DFT results

the study of adsorption in BEEF-vdW (on RPBE's structures) predicts that Zr3InN(130) [Cmcm] has a spread of the adsorption energy of N over BEEF-vdW's ensemble of 0.32 eV.